Calculated properties

Crystal  System  Functional  ω at 50% κ$_{ph}$ accumulation (100 nm grains) [cm⁻¹]  ω at 90% κ$_{ph}$ accumulation (100 nm grains) [cm⁻¹]
tetrarooseveltite (bismuth(III) arsenate)  at 300 K  DFT-r2SCAN  89  374